Simulation summary

slab model of the orthorhombic Pca21 ZrO₂ (101) surface (free-standing, 8 cation layers), polar c axis, 1×2 supercell, 3 F⁻ adsorbed on the positive surface and as many O replaced by F on the negative surface per 74 Å² cell by r2SCAN+rVV10 (remark: not checked against measurements) => vacuum level at the polarization's positive face minus that at its negative face 0.14 eV